Simulation summary

Formula  Symmetry  Method  Largest lasting moment of a d shell in the paramagnet [μB]  Largest instantaneous moment of a d shell [μB]  Mass enhancement of the quasiparticles
WC-type MoC  -  PBEsol+DMFT  0.079  1.704  1.063
TaTi2CN2  Cm  PBEsol+DMFT  0.219  1.447  1.178